Computed values

SCAN+rVV10 predicts that the (100) NiCaGe surface (P4/nmm) (10.3 Å thick film) has a workfunction of 3.37 eV.

RS-DDH predicts that the neutral point defect $\mathrm{Va_{S}}$ (site 2 of 4) in sulphur (P2$_{1}$2$_{1}$2$_{1}$) (32 atoms per supercell) has a theoretical width of the largest electronic gap close to E$_{F}$ of 3.111 eV and a theoretical E$_{gap}$ (HOMO-LUMO) of 3.111 eV. Experiment gives undoped S (orthorhombic, Fddd) a band gap of 2.6 eV.

r2SCAN gives the point defect $\mathrm{Ni_{Ir}}$ in D019 Ir$_{3}$Mo (1 out of 18) a cell parameter a of 5.486 Å, a unit-cell edge length c of 4.377 Å, a mean distance between the dopant and its 12 nearest neighbours of 2.706 Å and a lattice volume change on a per-atom basis of -0.838 %.

HSE06 gives a (010)-oriented slab of CoIr (film thickness ca. 8 Å, {0001} surface in the underlying hexagonal setting, Ni substitution at the outermost Co positions) a magnetic moment of 1.04 μB per atom.

SevenNet-0 (machine-learned potential) predicts that the point defect $\mathrm{Se_{Te}}$ (site 1 of 2) in PtY$_{6}$Te$_{3}$S$_{2}$ (C2/m) (1 out of 12) has an energy of substitution of -0.63 eV.

r2SCAN predicts that the (10$\bar{1}$1) Ni$_{6}$Ti$_{7}$ surface (R$\bar{3}$m) (12.3 Å thick film) has a density of states within about 0.2 eV of the Fermi energy of 1.255 states/eV per atom.

MACE-MPA-0 (machine-learned potential) gives the point defect $\mathrm{Pd_{Sn}}$ in chalcopyrite cadmium tin phosphide (I$\bar{4}$2d) (1 out of 8) an energy of substitution of 0.77 eV.

PBEsol predicts that Y2Co4Si3P (P4mm) has a density of states within about 0.4 eV of the Fermi energy of 0.642 states/eV per atom and a maximum spin magnetic moment on a single atom of 0.256 μ_B.